{"compound": "methylated amorphous SiO2 (a model of SiOCH), with 2.8 Si-CH3 and 1.4 OH per nm²", "system": "Mo(CO)6 adsorbed, 1.45 nm² cell, gas at 10 Pa", "method": "transition-state theory on r2SCAN+rVV10", "remark": "not checked against measurements; one patch of a glass that a learned potential made; the slab may have a lower form", "log10 θeq of the intact molecule at 250 °C, neglecting reactions": -8.0}
{"compound": "TiN (100), bare", "system": "bis(ethylbenzene)molybdenum adsorbed on a full inhibitor layer of trimethoxy(propyl)silane (bound by Si(nPr)(OMe)3 → SiC5H13O2* + CH3O*; 1.7 per nm²), 1.78 nm² cell, gas at 10 Pa", "method": "transition-state theory on rev-vdW-DF2//r2SCAN+rVV10", "remark": "not checked against measurements; with estimated vibrations", "log10 θeq of the intact molecule at 250 °C, neglecting reactions": -10.8}
{"compound": "clean W(110)", "system": "Mo(CO)6 adsorbed on a full inhibitor layer of butyl(dimethylamino)dimethylsilane (bound by SiMe2(nBu)(NMe2) → SiC8H20N* + ½ H2; 2.0 per nm²), 1.48 nm² cell, gas at 10 Pa", "method": "transition-state theory on r2SCAN+rVV10", "remark": "not checked against measurements; it binds more strongly between the inhibitors; with estimated vibrations", "log10 θeq of the intact molecule at 250 °C, neglecting reactions": -7.9}
{"compound": "amorphous Si3N4 with 4.3 NH2 and 4.3 NH per nm²", "system": "dicarbonyl(methylcyclopentadienyl)(nitrosyl)molybdenum adsorbed, 1.16 nm² cell, gas at 10 Pa", "method": "transition-state theory on r2SCAN+rVV10", "remark": "not checked against measurements; one patch of a glass that a learned potential made; the slab has a lower form", "log10 θeq of the intact molecule at 250 °C, neglecting reactions": -6.6}